According to r2SCAN+rVV10, the reaction C4H12NSi* + H2 → C4H13NSi + H* at a full inhibitor layer of bis(dimethylamino)dimethylsilane (bound by SiMe2(NMe2)2 → SiC4H12N* + C2H6N*; 1.1 per nm²) on clean TiN(100) surface (cell footprint 1.78 nm²) (remark: its electronic state is in doubt; other bonds change too) has a Bader charge of the reacting Ti atom at the transition state of 1.90 e and a Bader charge of the reacting Si atom at the transition state of 2.94 e.